K<sub>2</sub>Zn(H<sub>2</sub>P<sub>2</sub>O<sub>7</sub>)<sub>2</sub>·2H<sub>2</sub>O (P-1, triclinic), manganese substitutional on zinc by DD-RSH-CAM -> (3+/2+) CTL above the VBM 0.99 eV, (3+/2+) CTL below the CBM 9.40 eV, (2+/1+) CTL above the VBM 1.53 eV, (2+/1+) CTL below the CBM 8.86 eV, (1+/0) CTL above the VBM 3.95 eV, (1+/0) CTL below the CBM 6.44 eV
double perovskite Ca<sub>3</sub>WO<sub>6</sub>, gadolinium substitutional on calcium, site 4e at 0.23 0.06 0.74 by HSE06 (remark: further charges may be stable; 4f levels left out) -> (1+/0) CTL above the VBM 4.21 eV, (1+/0) CTL below the CBM 0.53 eV
ordered In<sub>0.75</sub>Al<sub>0.25</sub>Sb (I-42m, tetragonal), magnesium substitutional on indium, site 2a at 0 0 0 by HSE06 -> (0/1-) CTL above the VBM 0.02 eV, (0/1-) CTL below the CBM 0.81 eV
Ba<sub>6</sub>SnNb<sub>4</sub>O<sub>18</sub> (R-3m, rhombohedral), fluorine substitutional on oxygen, site 18h at 0.16 0.84 0.53 by HSE06 (remark: further charges may be stable) -> (1+/0) CTL above the VBM 4.05 eV, (1+/0) CTL below the CBM 0.72 eV
polar orthorhombic ZrO<sub>2</sub>, oxygen-site vacancy, site 4a at 0.13 0.43 0.36 by DD-RSH-CAM (remark: further charges may be stable) -> (2+/1+) CTL above the VBM 4.30 eV, (2+/1+) CTL below the CBM 2.14 eV, (1+/0) CTL above the VBM 4.74 eV, (1+/0) CTL below the CBM 1.71 eV, (0/2-) CTL above the VBM 5.67 eV, (0/2-) CTL below the CBM 0.78 eV
BaCa(CO<sub>3</sub>)<sub>2</sub> (P2<sub>1</sub>/m, monoclinic), hydrogen interstitial defect by DD-RSH-CAM -> (1+/1-) CTL above the VBM 5.24 eV, (1+/1-) CTL below the CBM 4.20 eV
θ-Al<sub>2</sub>O<sub>3</sub> (C2/m, monoclinic), defect pair of a nitrogen substitutional on oxygen and an oxygen-site vacancy by HSE06 -> (1+/1-) CTL above the VBM 3.97 eV, (1+/1-) CTL below the CBM 2.60 eV
2H-YCuO2 (P63/mmc), Y vacancy by r2SCAN with HSE06 band edges (remark: further charges may be stable) -> (2-/3-) CTL above the VBM 1.60 eV, (2-/3-) CTL below the CBM 2.35 eV